Calculated properties

Within BLYP, cubic TmPt₂ in Fd3̄m (remark: 4f moments left out) is found to have a magnetic moment of 0.00 Bohr magnetons per atom.